DFT results

compound, system, functional, remark, reaction energy of the ligand's uptake [eV]
fluorinated (-111) surface of monoclinic HfO2 with 18.3 F atoms per nm², "reaction Hf(C2H5)3* + F* + C2H6(g) → Hf(C2H5)4* + HF(g) at a top Hf atom (originally bonded to 6 F; already out on the surface, 6.3 Å from its lattice site), after surface restructuring, in a cell of 1.31 nm²", RPBE//r²SCAN+rVV10, "not checked against measurements; includes a rearrangement of the surface; the surface has many rebuilt forms, and lower ones may exist; the surface is metastable, as it has a lower form", 3.46
"alpha-AlF3 (01-12), 6-fold coordinated site", "reaction AlBr* + F* + HBr(g) → AlBr2* + HF(g) at a top Al atom (originally bonded to 6 F), periodic surface cell, 1.92 nm² in area", rev-vdW-DF2//r²SCAN+rVV10, not checked against measurements; a state may be metastable, 0.90